formula & system & theory & remark & net Bader charge on the adsorbate [e] & work function change on adsorption [eV] & highest harmonic wavenumber of the adsorbate [cm-1] \\
\hline
Rh(CH$_2$CHCH$_2$)(CO)$_2$ adsorbed on Si-terminated RhSi(011) (MnP type, axes b < a < c) carrying 20.2 preadsorbed Rh per nm² & supercell area of 1.58 nm² & rev-vdW-DF2 & an adsorbed state may be short-lived; it may split as it lands & -0.69 & -0.21 & 3121 \\